| Crystal | Theory | Remark | Result |
|---|---|---|---|
| the gas-phase protolysis ZnH(C2H5) + H2 → ZnH2 + C2H6 | ωB97M-V//ωB97X-D3(BJ) | this method missed its lab check on activation energies | activation enthalpy at 298 K relative to the separated reactants on the singlet surface 164.3 kJ mol⁻¹ |
| the gas-phase protolysis Ti(OH)3F + H2O → Ti(OH)4 + HF | PBE0-D3(BJ)//ωB97X-D3(BJ) | the same calculation in ωB97M-V missed its lab check on activation energies; the saddle lies below the separated products | activation enthalpy at 298 K relative to the separated reactants on the singlet surface 28.1 kJ mol⁻¹ |
| the gas-phase abstraction MoHCp(CO)3 + Cl → MoCp(CO)3 + HCl | ωB97M-V//ωB97X-D3(BJ) | this method missed its lab check on activation energies | activation enthalpy at 298 K relative to the separated reactants on the doublet surface -82.6 kJ mol⁻¹ |
| gas-phase protolysis Mo(N(CH3)2)4 + (CH3)2NNH2 → Mo(CH3N(CH3)NH)(N(CH3)2)3 + HN(CH3)2 | PW6B95-D3(BJ)//ωB97X-D3(BJ) | the same calculation in ωB97M-V missed its lab check on activation energies; part of the path wasn't followed, so the barrier may be higher | activation enthalpy at 298 K relative to the separated reactants on the singlet surface 61.2 kJ mol⁻¹ |
| protonolysis reaction SiCl₂(CH₃)₂(g) + HCl(g) → SiCl₃CH₃(g) + CH₄(g) | PW6B95-D3(BJ)//ωB97X-D3(BJ) | the same calculation in ωB97M-V missed its lab check on activation energies | activation enthalpy at 298 K relative to the separated reactants on the singlet surface 177.1 kJ mol⁻¹ |
| protonolysis reaction GaF₃(g) + CH₃SH(g) → Ga(CH₃S)F₂(g) + HF(g) | ωB97M-V//ωB97X-D3(BJ) | this method missed its lab check on activation energies; the saddle lies below the separated products | activation enthalpy at 298 K relative to the separated reactants on the singlet surface -42.9 kJ mol⁻¹ |
| ligand-exchange pathway from BBr₂CH₃ + Al(CH₃)₃ to BBr(CH₃)₂ + Al(CH₃)₂Br in the gas phase | CCSD(T)//ωB97X-D3(BJ) | not checked against measurements; its basis overbinds saddles with such heavy atoms, so the barrier is probably too low | activation enthalpy at 298 K relative to the separated reactants on the singlet surface -9.4 kJ mol⁻¹ |
| protonolysis reaction Ti(CH₃O)Cl₃(g) + CH₃OH(g) → Ti(CH₃O)₂Cl₂(g) + HCl(g) | ωB97M-V//ωB97X-D3(BJ) | this method missed its lab check on activation energies | activation enthalpy at 298 K relative to the separated reactants on the singlet surface 17.1 kJ mol⁻¹ |